We ran DFT (PBEsol) on the ScHfZr$_{2}$(001) surface (Pnma) (19.2 Å thick film) and found that its DOS within ~0.2 eV of E$_{F}$ is 0.989 states/eV per atom.

We ran v2-sregTM on the K$_{4}$PdAs$_{2}$(11$\bar{2}$0) surface (R$\bar{3}$m) (8.3 Å thick film) and found that its work function is 2.81 eV.

We ran DFT (r2SCAN) on neutral germanium on the nickel site (GeNi) (4-fold site) in Y$_{2}$Ni$_{3}$IrGe$_{4}$ (P$\bar{4}$m2) (relative to the pure elements, supercell of 30 atoms) and found that its defect formation energy is 1.44 eV.

When CdHg$_{2}$SeO$_{6}$ (P$\bar{1}$) is calculated with r2SCAN+rVV10, the theoretical energy band gap is 1.50 eV.

We ran TASK on Cs$_{2}$Tl$_{3}$I$_{5}$ (C2/m) and found that its theoretical energy band gap is 4.52 eV.

When Cs$_{2}$Cu$_{2}$Cd$_{2}$SeS$_{3}$ (Cm) is calculated with r2SCAN+rVV10, the E$_{form}$ is -0.90 eV per atom.

When the (11-20) surface of CdHg4Se2Te3 (R3m) (9.0 Å film) is calculated with DFT-LDA, the E$_{vac}$ − E$_{CBM}$ is 4.30 eV.

When the BaRh$_{2}$GaAs(100) surface (I4mm) (4.2 Å thick film) is calculated with DFT (r2SCAN), the DOS within ~0.2 eV of E$_{F}$ is 0.580 states/eV per atom.